{"formula": "hafnium(IV) carbide (HfC)", "sg": "#225", "case": "cleavage along the (110) plane, 4.64 Å × 6.56 Å simulation cell, separated along a stepped cut", "xc": "r2SCAN meta-GGA", "remark": "not checked against measurements", "relaxed work of separation (both faces together, for the lowest structure found in r2SCAN) [J/m²]": 5.79}
{"formula": "CdSe", "sg": "P63mc", "case": "cleavage on the (10-10) plane, wurtzite structure, cut between atomic planes 2.50 Å apart, with Cd and Se outermost on both sides", "xc": "HSE06 on r2SCAN geometries", "remark": "not checked against measurements", "relaxed work of separation (both faces together, in the 1×1 cell) [J/m²]": 0.575}
{"formula": "copper (Cu)", "sg": "#225", "case": "(100) cleavage with Mo replacing Cu atoms at the fracture plane, Mo coverage 3.92 atoms nm⁻² or 1 per 4 primitive 1×1 cells, no net cell charge, cleavage through a 1.79 Å interlayer gap", "xc": "PBEsol on rescaled r2SCAN geometries", "remark": "not checked against measurements; may be of another magnetic state", "relaxed work of separation (both faces together) [J/m²]": 4.02}
{"formula": "Ti2AlN", "sg": "#194", "case": "cleavage along the (0001) plane, MAX phase, fracture between planes separated by 2.24 Å, exposing Ti on one face and Al on the other", "xc": "RPBE on rescaled r2SCAN geometries", "remark": "not checked against measurements", "relaxed work of separation (both faces together, in the 1×1 cell) [J/m²]": 4.13, "rigid work of separation (both faces together, unrelaxed) [J/m²]": 4.15, "peak traction (in rigid separation, estimated at r2SCAN's peak opening) [GPa]": 25.4}
{"formula": "Ru", "sg": "P63/mmc", "case": "cleavage through a sheet of Pd on Ru sites in the (0001) plane, 3.95 Pd per nm² or 1 per 4 primitive cells of the plane, neutral cell, cut between atomic planes 2.13 Å apart", "xc": "r2SCAN+rVV10 on r2SCAN geometries", "remark": "not checked against measurements", "relaxed work of separation (both faces together) [J/m²]": 5.94}
{"formula": "molybdenum (Mo)", "sg": "#229", "case": "(100) cleavage with Zr replacing Mo atoms at the fracture plane, Zr coverage 2.52 atoms nm⁻² or 1 per 4 primitive 1×1 cells, no net cell charge, cleavage through a 1.58 Å interlayer gap", "xc": "r2SCAN+rVV10 on r2SCAN geometries", "remark": "not checked against measurements; r2SCAN probably overstates the clean faces' magnetism", "relaxed work of separation (both faces together) [J/m²]": 7.00}
{"formula": "MgO", "sg": "Fm-3m", "case": "cleavage on the (111) plane, cut between atomic planes 1.21 Å apart, with O outermost on one side and Mg on the other", "xc": "r2SCAN+rVV10 on r2SCAN geometries", "remark": "not checked against measurements; may depend on the slab's thickness", "relaxed work of separation (both faces together, in the 1×1 cell) [J/m²]": 12.05, "rigid work of separation (both faces together, unrelaxed) [J/m²]": 12.83}
{"formula": "GaN", "sg": "P63mc", "case": "cleavage through a sheet of interstitial H in the (10-10) plane, wurtzite structure, 12.09 H per nm² or 2 per primitive cell of the plane, neutral cell, cut between atomic planes 1.84 Å apart, with Ga and N outermost on both sides", "xc": "PBEsol on rescaled r2SCAN geometries", "remark": "not checked against measurements; the guests shear the closed cell, which makes the changes in the works too low; the guests' form in the crystal is probably only metastable", "relaxed work of separation (both faces together) [J/m²]": -0.087}
{"formula": "TiSi", "sg": "Pnma", "case": "cleavage on the (101) plane, FeB-type structure, axes b < c < a, cut between atomic planes 0.38 Å apart, with Ti outermost on both sides", "xc": "PBEsol on rescaled r2SCAN geometries", "remark": "not checked against measurements", "relaxed work of separation (both faces together, in the 1×1 cell) [J/m²]": 4.92, "rigid work of separation (both faces together, unrelaxed) [J/m²]": 5.60, "peak traction (in rigid separation, estimated at r2SCAN's peak opening) [GPa]": 32.8}
{"formula": "ZrO2", "sg": "P42/nmc", "case": "cleavage on the (100) plane, tetragonal structure, cut between atomic planes 1.80 Å apart, with Zr and O outermost on both sides", "xc": "HSE06 on r2SCAN geometries", "remark": "not checked against measurements; may depend on the slab's thickness", "relaxed work of separation (both faces together, in the 1×1 cell) [J/m²]": 2.62}
{"formula": "AlP", "sg": "F-43m", "case": "cleavage on the (111) plane, cut between atomic planes 2.37 Å apart, with Al outermost on one side and P on the other", "xc": "r2SCAN+rVV10 on r2SCAN geometries", "remark": "not checked against measurements; may depend on the slab's thickness", "relaxed work of separation (both faces together, in the 1×1 cell) [J/m²]": 3.87, "rigid work of separation (both faces together, unrelaxed) [J/m²]": 3.95}
{"formula": "silicon(IV) oxide (SiO2)", "sg": "#152", "case": "cleavage along the (01-12) plane, α-quartz-type, split at a 0.23 Å interlayer spacing, exposing O on one half and Si on the other", "xc": "HSE06 on r2SCAN geometries", "remark": "not checked against measurements; a lower magnetic state may have been missed; may depend on the slab's thickness; the slab may have begun to change phase, so it may depend on the thickness; the clean faces are a reconstruction, which may need heat to form; the indices depend on the axes' setting, which may be turned 180° about c from the usual one", "relaxed work of separation (both faces together, in the 1×1 cell) [J/m²]": 2.57}